Simulation summary

We ran LAK + Boltzmann transport with a constant relaxation time on LaRhSn (space group P-62m, No. 189) (r2SCAN-relaxed structure) (remark: the same calculation in r2SCAN missed its lab check on Hall coefficients for a constant mean free path) and found that its ordinary Hall coefficient for B ∥ a and ωcτ ≪ 1 at 295 K (RH < 0 for electrons) is -1.27 ×10⁻¹⁰ m³/C, its normal Hall coefficient at 295 K in a weak magnetic field parallel to c (negative for n-type conduction) is 7.59 ×10⁻¹⁰ m³/C and its direction-averaged ordinary low-field Hall coefficient RH at 295 K (negative for electrons) is 1.69 ×10⁻¹⁰ m³/C. We ran PBEsol + Boltzmann transport with a constant mean free path on Au2Ge2Sr (space group I4/mmm, No. 139) (r2SCAN-relaxed structure) (remark: the same calculation in r2SCAN missed its lab check) and found that its ordinary Hall coefficient for B ∥ a and ωcτ ≪ 1 at 295 K (RH < 0 for electrons) is 1.57 ×10⁻¹⁰ m³/C, its normal Hall coefficient at 295 K in a weak magnetic field parallel to c (negative for n-type conduction) is -2.52 ×10⁻¹⁰ m³/C and its direction-averaged ordinary low-field Hall coefficient RH at 295 K (negative for electrons) is 0.208 ×10⁻¹⁰ m³/C.